First-principles data

At the RPBE ΔSCF on r2SCAN+rVV10 geometries level, a surface Ni atom (bonded to 4 Si, and to N of the adsorbate; 0.4 Å above the adsorbate-free surface's top heavy atom) beside intact adsorbed Hf(NEtMe)4 on bare NiSi(010), in the setting Pnma, whose b is the shortest axis (coverage 0.44 per nm²) (remark: its lab check passed, but had no case like this; the thin slab distorts; the surface is metastable, as it has a lower form) shows a core-level Ni 2p3/2 binding-energy shift (relative to the substrate's own line) of -0.62 eV.